With rev-vdW-DF2 with HSE06 band edges, we obtain for Bi substituting for Sb (Bi_{Sb}) in ordered AlSb0.5As0.5 (space group P-4m2) (chemically ordered alloy, elemental reservoirs (Δμi = 0 for all species)) (remark: not checked against measurements) a formation energy for EF in the middle of the band gap of 0.61 eV and an equilibrium charge state for a mid-gap Fermi level of 0.00 e.

With r²SCAN with HSE06 band edges, we obtain for Gd on Ta's site in Ta3N5 (space group Cmcm) (on the 4c site with 6 N neighbours at a mean 2.08 Å, with the pure elements as reservoirs) (remark: a lower state may be missing; the guest's 4f shell is frozen; not checked against measurements) a formation energy for EF in the middle of the band gap of 1.61 eV and an equilibrium charge state for a mid-gap Fermi level of -2 e.

Calculations on C substituting for Mg (C_{Mg}) in rutile F2Mg (chemical potentials referenced to the elemental phases) with HSE (remark: not checked against measurements) yield a formation energy for EF in the middle of the band gap of 12.68 eV, an equilibrium charge state for a mid-gap Fermi level of 1 e, a defect formation energy at the valence band maximum (q = +2) of 3.48 eV, a defect formation energy at the valence band maximum (q = +1) of 7.95 eV, a defect formation energy at the valence band maximum (q = 0) of 12.85 eV and a defect formation energy at the valence band maximum (q = -1) of 18.68 eV.

With rev-vdW-DF2 with HSE06 band edges, we obtain for Sr substituting for Zn (Sr_{Zn}) in ordered Mg0.5Zn0.5Se (space group P-4m2) (chemically ordered alloy, elemental reservoirs (Δμi = 0 for all species)) (remark: not converged with the cell's size; not checked against measurements) a formation energy for EF in the middle of the band gap of -1.40 eV and an equilibrium charge state for a mid-gap Fermi level of 0.00 e.